DFT results

r2SCAN+rVV10 predicts that F-43m SiGe(110) on P63/mmc AgCoO2(10-10) has a work of separation W_sep of 1.67 J m⁻², a smallest cross-interface atomic separation of 1.70 Å and an interface dipole potential of 0.106 eV.